Calculated properties

Compound & Symmetry & Functional & Result \\
\hline
tetragonal ordered LaNi$_{2}$As$_{1.5}$P$_{0.5}$ & No. 115 & r²SCAN & occupation n_4s per As atom 1.5; centre of gravity of the occupied As 4s states with respect to the Fermi energy -11.70 eV; occupation n_4p per As atom 3.7; centre of gravity of the occupied As 4p states with respect to the Fermi energy -4.05 eV; occupation n_3p per P atom 3.6; centre of gravity of the occupied P 3p states with respect to the Fermi energy -4.24 eV \\
monoclinic Y$_{3}$Mg$_{7}$Ir$_{4}$ & No. 12 & r²SCAN & occupation n_4d per Y atom 2.2; centre of gravity of the occupied Y 4d states with respect to the Fermi energy -2.44 eV; occupation n_5d per Ir atom 8.6; centre of gravity of the occupied Ir 5d states with respect to the Fermi energy -2.33 eV \\
hexagonal ordered Nb$_{2}$In$_{0.5}$Ga$_{0.5}$B & No. 187 & r²SCAN & occupation n_4s per Ga atom 1.2; centre of gravity of the occupied Ga 4s states with respect to the Fermi energy -6.00 eV; occupation n_4p per Ga atom 2.1; centre of gravity of the occupied Ga 4p states with respect to the Fermi energy -2.43 eV; occupation n_2p per B atom 2.4; centre of gravity of the occupied B 2p states with respect to the Fermi energy -2.92 eV \\
monoclinic Sc$_{2}$Zn$_{3}$In$_{3}$ & No. 6 & r²SCAN & occupation n_3d per Sc atom 2.2; centre of gravity of the occupied Sc 3d states with respect to the Fermi energy -1.81 eV; occupation n_3d per Zn atom 10; centre of gravity of the occupied Zn 3d states with respect to the Fermi energy -7.65 eV; occupation n_5s per In atom 1.3; centre of gravity of the occupied In 5s states with respect to the Fermi energy -6.10 eV \\
monoclinic C$_{30}$H$_{18}$F$_{12}$N$_{6}$P$_{2}$RhS$_{6}$ & No. 12 & r2SCAN+rVV10 & occupation n_2p per F atom 5.4; occupied F 2p band center relative to the valence band maximum -6.36 eV \\
tetragonal AgMg$_{2}$SnSe$_{4}$ & No. 121 & r2SCAN+rVV10 & occupation n_4d per Ag atom 9.8; centre of gravity of the occupied Ag 4d states with respect to the Fermi energy -4.10 eV; occupation n_5s per Sn atom 1.6; centre of gravity of the occupied Sn 5s states with respect to the Fermi energy -7.11 eV; occupation n_5p per Sn atom 1.8; occupation n_4p per Se atom 5.0 \\
monoclinic Sb$_{2}$O$_{2}$(Se$_{2}$O$_{5}$)(SeO$_{3}$)$_{2}$ & No. 7 & r²SCAN & occupation n_2p per O atom 4.8; occupied O 2p band center relative to the valence band maximum -3.08 eV \\
Fe2Sb3Te & Pm & r²SCAN & occupation n_3d per Fe atom 7.0; centre of gravity of the occupied Fe 3d states with respect to the Fermi energy -1.94 eV; occupation n_5s per Sb atom 1.7; centre of gravity of the occupied Sb 5s states with respect to the Fermi energy -9.31 eV; occupation n_5p per Sb atom 3.4; centre of gravity of the occupied Sb 5p states with respect to the Fermi energy -3.10 eV \\
monoclinic Sr$_{4}$Nb$_{2}$O$_{9}$ & No. 15 & r²SCAN & occupation n_4d per Nb atom 2.6; occupied Nb 4d band center relative to the valence band maximum -3.38 eV; occupation n_2p per O atom 5.1; occupied O 2p band center relative to the valence band maximum -1.85 eV \\
LaMgCuAu & F-43m & r²SCAN & occupation n_5d per La atom 2.9; centre of gravity of the occupied La 5d states with respect to the Fermi energy -2.24 eV; occupation n_4f per La atom 0.2; centre of gravity of the occupied La 4f states with respect to the Fermi energy -2.28 eV; occupation n_3d per Cu atom 9.8; centre of gravity of the occupied Cu 3d states with respect to the Fermi energy -2.76 eV \\
trigonal ZnNbF$_{6}$ & No. 149 & r²SCAN & occupation n_3d per Zn atom 10; occupied Zn 3d band center relative to the valence band maximum -6.77 eV; occupation n_4d per Nb atom 2.5; occupied Nb 4d band center relative to the valence band maximum -5.59 eV; occupation n_2p per F atom 5.6; occupied F 2p band center relative to the valence band maximum -6.70 eV \\
tetragonal RhIr$_{3}$Al$_{4}$ & No. 139 & r²SCAN & occupation n_4d per Rh atom 8.5; centre of gravity of the occupied Rh 4d states with respect to the Fermi energy -3.81 eV; occupation n_5d per Ir atom 8.2; centre of gravity of the occupied Ir 5d states with respect to the Fermi energy -4.11 eV; occupation n_3p per Al atom 2.1; centre of gravity of the occupied Al 3p states with respect to the Fermi energy -5.53 eV \\
La2Rh8As & Amm2 & r²SCAN & occupation n_5d per La atom 2.0; centre of gravity of the occupied La 5d states with respect to the Fermi energy -2.50 eV; occupation n_4f per La atom 0.2; centre of gravity of the occupied La 4f states with respect to the Fermi energy -1.66 eV; occupation n_4d per Rh atom 8.2; centre of gravity of the occupied Rh 4d states with respect to the Fermi energy -2.41 eV \\
monoclinic La$_{4}$C$_{7}$ & No. 14 & r²SCAN & occupation n_5d per La atom 1.7; occupied La 5d band center relative to the valence band maximum -2.61 eV; occupation n_4f per La atom 0.2; occupied La 4f band center relative to the valence band maximum -1.50 eV; occupation n_2p per C atom 3.2; occupied C 2p band center relative to the valence band maximum -3.79 eV \\
Mn5Cr3O16 & Cm & r2SCAN+U & occupation n_3d per Mn atom 4.8; occupied Mn 3d band center relative to the valence band maximum -4.64 eV; occupation n_3d per Cr atom 3.9; occupied Cr 3d band center relative to the valence band maximum -3.37 eV; occupation n_2p per O atom 4.8; occupied O 2p band center relative to the valence band maximum -3.67 eV \\
Co3Ge & Cmcm & r²SCAN & occupation n_3d per Co atom 7.9; centre of gravity of the occupied Co 3d states with respect to the Fermi energy -2.52 eV; occupation n_4s per Ge atom 1.4; centre of gravity of the occupied Ge 4s states with respect to the Fermi energy -10.11 eV; occupation n_4p per Ge atom 3.2; centre of gravity of the occupied Ge 4p states with respect to the Fermi energy -4.89 eV \\
AgZn8 & C2/m & r²SCAN & occupation n_4d per Ag atom 9.8; centre of gravity of the occupied Ag 4d states with respect to the Fermi energy -5.96 eV; occupation n_3d per Zn atom 10; centre of gravity of the occupied Zn 3d states with respect to the Fermi energy -8.17 eV \\
rhombohedral Na$_{4}$Pa$_{3}$NbN$_{8}$ & No. 166 & r²SCAN & occupation n_2p per N atom 4.0; occupied N 2p band center relative to the valence band maximum -2.18 eV \\
hexagonal LaCo$_{2}$Ge & No. 194 & r²SCAN & occupation n_4s per Ge atom 1.4; centre of gravity of the occupied Ge 4s states with respect to the Fermi energy -9.74 eV; occupation n_4p per Ge atom 3.3; centre of gravity of the occupied Ge 4p states with respect to the Fermi energy -3.59 eV \\
triclinic Bi$_{3}$O$_{2}$(PO$_{4}$)$_{2}$ & No. 2 & r²SCAN & occupation n_6s per Bi atom 1.7; occupied Bi 6s band center relative to the valence band maximum -7.93 eV; occupation n_6p per Bi atom 1.2; occupied Bi 6p band center relative to the valence band maximum -3.93 eV; occupation n_3p per P atom 1.0; occupied P 3p band center relative to the valence band maximum -5.15 eV \\
monoclinic Sc$_{6}$Si$_{2}$BiSe$_{3}$ & No. 12 & r²SCAN & occupation n_6p per Bi atom 3.9; centre of gravity of the occupied Bi 6p states with respect to the Fermi energy -2.71 eV; occupation n_4p per Se atom 4.8; centre of gravity of the occupied Se 4p states with respect to the Fermi energy -4.51 eV \\
tetragonal LaHfPd$_{2}$ & No. 123 & r²SCAN & occupation n_5d per La atom 2.3; centre of gravity of the occupied La 5d states with respect to the Fermi energy -1.71 eV; occupation n_4f per La atom 0.2; centre of gravity of the occupied La 4f states with respect to the Fermi energy -1.54 eV; occupation n_5d per Hf atom 2.8; centre of gravity of the occupied Hf 5d states with respect to the Fermi energy -2.86 eV \\
tetragonal Sr$_{2}$Pt$_{4}$Ga$_{3}$Ge & No. 115 & r²SCAN & occupation n_5d per Pt atom 9.1; centre of gravity of the occupied Pt 5d states with respect to the Fermi energy -3.54 eV; occupation n_4s per Ga atom 1.3; centre of gravity of the occupied Ga 4s states with respect to the Fermi energy -6.76 eV; occupation n_4p per Ga atom 2.3; centre of gravity of the occupied Ga 4p states with respect to the Fermi energy -3.39 eV \\
orthorhombic MnPt$_{8}$ & No. 71 & r²SCAN & occupation n_3d per Mn atom 5.5; centre of gravity of the occupied Mn 3d states with respect to the Fermi energy -2.99 eV; occupation n_5d per Pt atom 9.0; centre of gravity of the occupied Pt 5d states with respect to the Fermi energy -3.41 eV \\